Simulation summary

| Formula | Theory | Remark | Thermodynamic threshold energy at 0 K [eV] |
|---|---|---|---|
| electron-induced heterolytic cleavage PtCl(CO) → Pt(CO)⁺ + Cl⁻ in the gas phase | r2SCAN-D4//ωB97X-D3(BJ) | not checked against measurements | 9.06 |